Computed values

Formula; Symmetry; System; measured; Functional; Calculated band gap E_g [eV]
SrNiAu2; R3m; -; -; N12; 0.00
CaSbNO2; Ima2; fixed SrSbNO2 cell; -; mBEEF; 0.68
InAl7N5P3; Pm; -; -; evGW0@r2SCAN; 1.55
ZnSe; P3m1; +3% biaxial strain in the (0001) plane; ZnSe (F-43m): band gap = 2.7 eV (p-type); r2SCANh; 2.18
TiPtHg; P4/nmm; -; -; LDA (VWN); 0.00
Al2InB2As5; Cm; -; -; GW (G₀W₀@HSE06); 1.23
HfZrMoAu; P4mm; -; -; DFT-HSE06; 0.00
La2Zr3Zn2; R3m; -; -; HISS; 0.00
B3N2P; C222; -; -; DFT-HSE06; 2.41
GaB2N2P; I-4m2; -; -; M08-HX; 4.49
Te2Se; P6_3mc; -; -; GW (G₀W₀@r2SCAN); 0.76
NdNiSi3; I4mm; -; -; DFT-PBEsol; 0.00
ZrTaSe2Te2; P3m1; -; -; SCAN+rVV10; 0.00
HfGe2; Fddd; -; HfGe2 (Cmcm): band gap = 0 eV (a metal, no gap); DFT-HSE06; 0.00
GaAl2As3; P6_3mc; -; -; r2SCAN0; 2.78
zirconium digermanide; Fddd; -; ZrGe2 (oC12 (ZrSi2), Cmcm): band gap = 0 eV (a metal, no gap); DFT-HSE06; 0.00
HgTe; P63/mmc; -; HgTe (phase not stated): band gap = 0.0 eV (zero-gap material); LAK; 0.00
La2Pd2GeAs; P-6m2; pressurized to 4 GPa; -; r2SCAN+D3(BJ)-ATM+SOC; 0.00
CdPbPAs; I212121; on the lattice of CdSnPAs; -; DFT-HSE06; 0.00
rocksaline MgMoN2; -; sheared by +6.75% between the [0001] and [11-20] axes; -; r2SCAN+D3(BJ); 0.82
nickel monoaluminide; P3m1; -; NiAl (CsCl structure, Pm-3m): band gap = 0 eV (metallic, no gap); DFT-HSE06; 0.00
BaPtP2; P2/m; -; -; DFT-r2SCAN; 0.00
Co2Fe; C2/c; [010] axis strained uniaxially by +2.4%; -; DFT-PBEsol; 0.00
Ga3NAs2; I-4m2; under biaxial strain of +1% in the (001) plane; -; DFT-HSE06; 0.34